DFT results

Calculations on an Y dopant on an Al site (Y(Al)) in cubic AlGa₃P₄ (P4̄3m, No. 215) (an ordered alloy) with DD-RSH-CAM yield a minimum Y–P interatomic distance in charge state 0 of 2.63 angstrom and an off-center displacement of Y (charge state 0) of 0.04 angstrom.